{"formula": "bare monoclinic HfO2(-111)", "case": "surface Hf atom (bonded to 6 O, and to F of the adsorbate; 0.9 Å below the adsorbate-free surface's top heavy atom; one of 2 alike) beside reacted hexafluorobutadiene (split into C4F5 (on Hf and O) and F (on Hf)), coverage 0.76 per nm²", "xc": "HSE06 ΔSCF on r2SCAN+rVV10 geometries", "remark": "its lab check passed, but had no case like this; its calibration, in a metal, may not carry over; other products may be lower; less sure for a transition metal in a compound", "Hf 4f7/2 core-level binding energy (CLBE, from the surface's pre-adsorption vacuum level, aligned to one measured peak) [eV]": 21.71}